{"compound": "dissociation of adsorbed HCOOH to adsorbed HCO and OH on the Mo(110) surface with CO preadsorbed at a coverage of 10.7 nm⁻²", "system": "slab cell with a surface area of 1.12 nm²", "method": "harmonic transition-state theory on r2SCAN+rVV10//rev-vdW-DF2", "remark": "the same calculation in rev-vdW-DF2 missed its lab check on clean surfaces' barriers; the barrier may be too high, as the path starts above the reactants' lowest state", "log10(k_f/s⁻¹) at 200 °C": 5.5, "log10(k_f/s⁻¹) at 300 °C": 6.8, "log10(k_f/s⁻¹) at 400 °C": 7.7, "log10(k_rev/s⁻¹) at 300 °C, per site at unit coverages": -5.4}
{"compound": "amorphous In-Zn oxide (In:Zn = 1:2)", "system": "O atom (bonded to 4 Zn; 3.60 Å from the defect) at interstitial H (charge -1; as a hydroxyl; nearest metals In at 2.4 Å, Zn at 2.5 Å, Zn at 2.5 Å, In at 2.6 Å and Zn at 3.4 Å)", "method": "LAK on r2SCAN geometries", "remark": "such values missed their lab check; a learned potential made the glass; it may ionize in a larger cell; metals trap two of the electrons, and in HSE06 such forms are almost never as stable as charge +1", "oxygen-17 quadrupolar coupling C_Q [MHz]": 2.49}